crystal, space group, system, theory, remark, ¹¹⁵In nuclear quadrupole coupling constant [MHz]
bixbyite In2O3, Ia-3, "W–vacancy complex (W(In)–V(In)), charge +1, spin 1/2, on the In site with 6 O at a mean 2.18 Å and the In site with 6 O at a mean 2.19 Å, about C1 symmetry, nucleus: In with 6 O at 2.10 to 2.27 Å, 2.22 Å from the atom with the most spin", r²SCAN on HSE06 geometries, "this charge is never the stable one; the sign means little, as η is near 1", 167